Calculated properties

1. Ca2RuGe2 (C2/m): r²SCAN small-sphere absorption in water over the 400–700 nm range 17 μm²/μm³, small-sphere absorption in water over the 700–1350 nm range 7.1 μm²/μm³
2. FeCo2AlC (P4/mmm): r²SCAN small-sphere absorption in water over the 400–700 nm range 18 μm²/μm³, small-sphere absorption in water over the 700–1350 nm range 4.8 μm²/μm³
3. Zr4Rh2N (Fd-3m): r²SCAN small-sphere absorption in water over the 400–700 nm range 13 μm²/μm³, small-sphere absorption in water over the 700–1350 nm range 5.6 μm²/μm³
4. VCoNi (Cmcm): r²SCAN small-sphere absorption in water over the 400–700 nm range 7.9 μm²/μm³, small-sphere absorption in water over the 700–1350 nm range 2.7 μm²/μm³
5. SnTbGe (Cmcm, orthorhombic): r²SCAN small-sphere absorption in water over the 400–700 nm range 16 μm²/μm³, small-sphere absorption in water over the 700–1350 nm range 5.8 μm²/μm³
6. Au7Sn2Ge2 (C2/m): r²SCAN small-sphere absorption in water over the 400–700 nm range 13 μm²/μm³, small-sphere absorption in water over the 700–1350 nm range 2.6 μm²/μm³
7. SnCu6Ge (Pmm2, orthorhombic): r²SCAN small-sphere absorption in water over the 400–700 nm range 15 μm²/μm³, small-sphere absorption in water over the 700–1350 nm range 6.0 μm²/μm³
8. SnRh3LaB (Cmcm, orthorhombic): r²SCAN small-sphere absorption in water over the 400–700 nm range 15 μm²/μm³, small-sphere absorption in water over the 700–1350 nm range 4.9 μm²/μm³
9. InNb (P21/m, monoclinic): r²SCAN small-sphere absorption in water over the 400–700 nm range 11 μm²/μm³, small-sphere absorption in water over the 700–1350 nm range 4.7 μm²/μm³
10. Mg2Pt5Cu (I4/mmm): r²SCAN small-sphere absorption in water over the 400–700 nm range 16 μm²/μm³, small-sphere absorption in water over the 700–1350 nm range 4.8 μm²/μm³
11. Y4PTe2Se (P2/m): r²SCAN+rVV10 small-sphere absorption in water over the 400–700 nm range 20 μm²/μm³, small-sphere absorption in water over the 700–1350 nm range 13 μm²/μm³
12. BaPd5Ge3 (Cmcm): r²SCAN small-sphere absorption in water over the 400–700 nm range 21 μm²/μm³, small-sphere absorption in water over the 700–1350 nm range 5.4 μm²/μm³
13. MgNb4Rh5 (P4/mmm): r²SCAN small-sphere absorption in water over the 400–700 nm range 12 μm²/μm³, small-sphere absorption in water over the 700–1350 nm range 4.9 μm²/μm³
14. Fe2GdB2 (I4/mmm, tetragonal): r²SCAN small-sphere absorption in water over the 400–700 nm range 15 μm²/μm³, small-sphere absorption in water over the 700–1350 nm range 5.4 μm²/μm³
15. LaMg2InGe (I4mm): r²SCAN small-sphere absorption in water over the 400–700 nm range 15 μm²/μm³, small-sphere absorption in water over the 700–1350 nm range 6.6 μm²/μm³
16. Ga2NiAc (Cmmm, orthorhombic): r²SCAN small-sphere absorption in water over the 400–700 nm range 18 μm²/μm³, small-sphere absorption in water over the 700–1350 nm range 6.1 μm²/μm³
17. Sc3Ru (Cmcm): r²SCAN small-sphere absorption in water over the 400–700 nm range 14 μm²/μm³, small-sphere absorption in water over the 700–1350 nm range 5.0 μm²/μm³
18. PdYb2Ge6 (Cmce, orthorhombic): r²SCAN small-sphere absorption in water over the 400–700 nm range 11 μm²/μm³, small-sphere absorption in water over the 700–1350 nm range 5.1 μm²/μm³
19. Ti3RhSe6 (R-3, rhombohedral): r²SCAN small-sphere absorption in water over the 400–700 nm range 17 μm²/μm³, small-sphere absorption in water over the 700–1350 nm range 8.2 μm²/μm³
20. Ga4PtBa (Pmma, orthorhombic): r²SCAN small-sphere absorption in water over the 400–700 nm range 13 μm²/μm³, small-sphere absorption in water over the 700–1350 nm range 5.0 μm²/μm³
21. Nb6ZnS8 (P-3, trigonal): r²SCAN small-sphere absorption in water over the 400–700 nm range 13 μm²/μm³, small-sphere absorption in water over the 700–1350 nm range 4.3 μm²/μm³
22. La2ScInO (P4/mmm): r²SCAN small-sphere absorption in water over the 400–700 nm range 20 μm²/μm³, small-sphere absorption in water over the 700–1350 nm range 5.4 μm²/μm³
23. Au6Sc2Y (C2/m, monoclinic): r²SCAN small-sphere absorption in water over the 400–700 nm range 16 μm²/μm³, small-sphere absorption in water over the 700–1350 nm range 6.7 μm²/μm³
24. ScNiRhZn (F-43m): r²SCAN small-sphere absorption in water over the 400–700 nm range 18 μm²/μm³, small-sphere absorption in water over the 700–1350 nm range 5.3 μm²/μm³